Simulation summary

[LAK] K2NaRhH6 (P-3m1), neutral H vacancy, 30-atom cell: net spin moment of the cell = 1 μB, largest spin moment on one atom = 0.317 μB
[r2SCAN+D3(BJ)] KRuTeO6 (P312), neutral K interstitial, 27-atom cell (remark: not the ground state): net spin moment of the cell = 8 μB, largest spin moment on one atom = 1.676 μB